Calculated properties

crystal	symmetry	system	theory	average DOS within approximately ±0.2 eV of the Fermi level [states/eV per atom]	ΔE vs. the undeformed cell [meV/atom]	τ [GPa]
Cu3AsSe4	I-42m, No. 121	[100], [001] shear strain component = +3.6%	AM05	0.407	2.628	1.025